Al4Ca (space group I4/mmm), randomly placed Ca vacancies, 6.0 per 100 lattice sites, or 30% of the Ca sites / DFT (PBEsol) (remark: a cell changed shape, which a film might not allow) / shortest distance from Ca to the nearest Ca 4.09 Å / shortest distance from Ca to the nearest Al 3.18 Å / shortest distance from Al to the nearest Al 2.52 Å